| crystal | space group | functional | total magnetic moment per atom [μB/atom] |
|---|---|---|---|
| YSc2N3 | P-3m1 | r2SCAN+rVV10 | 0.0 |
| Ge15VTe8Se8 | #1 | DFT (r2SCAN) | 0.0 |
| C15 ZrCo2 | #227 | DFT (r2SCAN) | 0.7 |
| SiS2 | P63mc | vdW-DF-cx | 0.0 |
| Co7Ge8NbTe8 | #1 | DFT (r2SCAN) | 0.0 |
| Bi2TeS5 | #55 | r2SCAN+rVV10 | 0.0 |
| SrNi2Ge | #194 | DFT-PBEsol | 0.0 |
| La3InO6 | Ia-3 | r2SCAN+rVV10 | 0.0 |